First-principles data

| Crystal | Space group | Functional | Mixing enthalpy with respect to P42/mnm TiO₂ and P42/mnm SnO₂ [meV per atom] |
|---|---|---|---|
| TiSn₃O₈ | No. 71 | PET-MAD-S 1.6 (machine-learned potential) | 22.17 |